Computed values

rhombohedral ZnSiN2 (R3m), (11-20) facet, 4.6-Å-thick slab; DFT-PBE; surface energy: 1.27 J m-2
cubic Pd (Fm-3m), (111) facet, 18.2-Å-thick slab; DFT-PBE; surface energy: 1.29 J m-2 [observed: Pd (fcc, Fm-3m): mean surface energy = 2.1 J/m²]
orthorhombic WGeSi (Cmmm), (100) facet, 7.0-Å-thick slab; DFT-PBE; surface energy: 1.88 J m-2
B1 LiF, (001) facet, 5.9-Å-thick slab; MS2 (remark: doubtful: it includes the strain energy of another functional's geometry); surface energy: 0.33 J m-2 [observed: LiF (Fm-3m): surface energy = 0.34 J/m² (single crystal, solid-vapour)]
W2MoGeSi5 (Cm), (010) surface, 6.8 Å film; SevenNet-0 (machine-learned potential); surface energy: 1.20 J m-2
C40 TaSi2 (P6422), (0001) surface, 6.6 Å film; vdW-DF2 (remark: doubtful: it includes the strain energy of another functional's geometry); surface energy: 1.89 J m-2
monoclinic Sc2InAl2N5 (C2/m), (100) facet, 17.6-Å-thick slab; DFT (LDA) (remark: doubtful: it includes the strain energy of another functional's geometry); surface energy: 3.07 J m-2
orthorhombic ordered Hf0.6Zr0.4N (Immm), (010) facet, 4.5-Å-thick slab; DFT (LDA) (remark: doubtful: it includes the strain energy of another functional's geometry); surface energy: 2.03 J m-2
tetragonal NbH (I4/mmm), (001) facet, 9.8-Å-thick slab; PET-MAD-S 1.6 (machine-learned potential); surface energy: 2.64 J m-2
orthorhombic ordered Hf0.2Ti0.8N (Immm), (001) facet, 22.9-Å-thick slab; PET-MAD-S 1.6 (machine-learned potential); surface energy: 3.03 J m-2
tetragonal TaP4 (P4/mmm), (101) facet, 8.1-Å-thick slab; MACE-MPA-0 (machine-learned potential); surface energy: 0.89 J m-2
orthorhombic ordered Mg0.5Zn0.5O (Pmmn), (100) facet, 6.1-Å-thick slab; rigid-ion Morse (force field) (remark: doubtful: the cells may differ in a second way, such as a distortion that only some of them made, so their differences needn't come from the stated change); surface energy: 1.51 J m-2